a 5-atom Au cluster on bare monoclinic HfO2(-111) (unreacted with the surface) was studied in r²SCAN+rVV10 (remark: this method missed its lab check; rests on an intact structure that is metastable against reacting with the surface), where its energy of the heaped or upright form less the flat-lying form equals 0.01 eV.